First-principles data

Q: What does r²SCAN give for ZrTeCl<sub>2</sub> (#62)?
A: The heat of formation is -1.66 eV/atom.

Q: What does r2SCAN+U give for Cs<sub>4</sub>NiO<sub>2</sub>Br<sub>3</sub> (#2)?
A: The heat of formation is -1.66 eV/atom.